DFT (r2SCAN) predicts that a neutral Ni vacancy in ScNiC2 (P4/nmm) (Ni-rich) has a defect formation energy without geometry optimisation of 1.28 eV and a variation of the total magnetic moment of 0.0 μ_B.
r²SCAN+rVV10 with HSE06 band edges predicts that interstitial Sr in Ra2SrSe3 (P-3m1) (in the growth that favours it most) has a defect formation energy ΔH_D,q (q = +2, E_F = E_V) of -2.26 eV, a defect formation energy ΔH_D,q (q = +1, E_F = E_V) of 0.44 eV and a defect formation energy ΔH_D,q (q = 0, E_F = E_V) of 3.36 eV.
r²SCAN with HSE06 band edges gives an aluminum substitutional on tellurium (AlTe) in alpha-O2Te (P41212) (at the chemical potential limit most favorable to the defect) (remark: further charges may be stable) an energy of defect formation with the Fermi level at the gap centre of 1.52 eV.
hybrid DFT (HSE06) predicts that the (1 0 0) surface of MgN2O6 (Pa-3) (half a layer of Mg termination above O, from the bulk band edges) has an electron affinity (EA) of 3.5 eV.